First-principles data

formula	symmetry	case	functional	ΔE_rxn for hydrolytic decomposition yielding H2S [eV per H₂O]
Cd3BeS4	No. 121	anion: S	HSE06 hybrid DFT	-1.18